Simulation summary

According to r²SCAN, titanium carbide(110) (space group Fm-3m) (Ti atom 0.05 Å beneath the outermost atom of a slab with a stepped cut, thickness 15.3 Å, in-plane cell 4.33 Å × 6.12 Å) has a q_Bader of 1.69 e and a minimum Ti-C distance of 1.984 angstrom.

According to r²SCAN, magnesium oxide(110) (space group Fm-3m) (Mg atom 0.10 Å beneath the outermost atom of a slab with a stepped cut, thickness 16.3 Å, in-plane cell 4.20 Å × 5.93 Å) has a q_Bader of 1.67 e and a minimum Mg-O distance of 1.973 angstrom.

According to r²SCAN, niobium carbide(111) (space group Fm-3m) (15.5 Å thick slab, stepped cut, 6.34 × 6.34 Å surface cell, γ = 60°, Nb atom 1.18 Å below the topmost atom on one of the two faces) has a q_Bader of 1.59 e and a minimum Nb-C distance of 2.069 angstrom.

At the r²SCAN level, the (100) surface of CoSi2 (space group Fm-3m) (fluorite-type structure, 15.9 Å slab, with a stepped cut in a cell of 5.31 × 5.31 Å, for the outermost Co atom) (remark: r2SCAN probably overstates the clean faces' magnetism) shows a q_Bader of -0.43 e, a minimum Co-Si distance of 2.278 angstrom and a magnetic moment on the atom of 1.16 Bohr magnetons.

At the r²SCAN level, silicon(311) (space group Fd-3m) (18.0 Å thick slab, stepped cut, 7.69 × 13.33 Å surface cell, γ = 73°, Si atom 0.60 Å below the topmost atom on one of the two faces) shows a q_Bader of -0.03 e and a nearest-neighbor Si-Si distance of 2.281 angstrom.

At the r²SCAN level, iron monoaluminide(100) (space group Pm-3m) (17.0 Å slab, cut between atomic planes 1.42 Å apart, with Fe outermost on one side and Al on the other, reconstructed in a cell of 2.84 × 5.68 Å, on the side cut with Fe outermost, for the Fe atom 0.22 Å below the outermost atom) (remark: a lower, probably false magnetic state was set aside) shows a q_Bader of -0.80 e and a nearest-neighbor Fe-Fe distance of 2.318 angstrom.

According to r²SCAN, carbon(100) (space group Fd-3m) (C atom 1.48 Å beneath the top atom of a 19.6 Å slab, cleaved across a 0.89 Å interlayer gap, with a 2.52 × 5.03 Å reconstructed surface cell) has a q_Bader of 0.01 e and a nearest-neighbor C-C distance of 1.571 angstrom.

At the r²SCAN level, hafnium oxide(001) (space group P2_1/c) (baddeleyite structure, axes a < b < c, β = 100°, 15.6 Å slab, cut between atomic planes 0.21 Å apart, with O outermost on both sides, reconstructed in a cell of 5.11 × 10.36 Å, on one of the slab's two faces, for the O atom 0.21 Å below the outermost atom) shows a q_Bader of -1.26 e and a minimum O-Hf distance of 1.959 angstrom.

At the r²SCAN level, hafnium disilicide(010) (space group Cmcm) (C49 structure, axes c < a < b, 21.9 Å slab, with a stepped cut in a cell of 3.64 × 7.31 Å, on one of the slab's two faces, for the Si atom 1.73 Å below the outermost atom) shows a q_Bader of -0.91 e and a nearest-neighbor Si-Si distance of 2.487 angstrom.